Calculated properties

* CHCHCHCHCCHCH* dissociation into CHCHCCHCH* and C2H2* on Rh(100): r²SCAN+rVV10//rev-vdW-DF2 (remark: not checked against measurements) reaction energy (each species adsorbed separately) -0.49 eV
* amorphous HfO2 with 6.7 OH groups/nm², surface O atom (bonded to 2 H and Hf; donating an H bond to Cl, donating an H bond to O; 0.1 Å below the adsorbate-free surface's top heavy atom) beside intact adsorbed SiCl2, adsorption density 0.84 nm⁻²: r²SCAN on r²SCAN+rVV10 geometries (remark: one small patch, and a learned potential made the glass; a bond of the surface opens) Bader charge of O (ground state) -1.34 e, Bader charge of O (with the core hole, counting its charge) -0.87 e